| Formula | Space group | Method | Maximum local moment m_max [μB] | Spontaneous magnetization [T] | Energy by which FM order is favored over the best competing order [meV per magnetic atom] |
|---|---|---|---|---|---|
| Br6MnRb2 | Fm-3m, #225 | r²SCAN | 3.18 | 0.00 | -4 |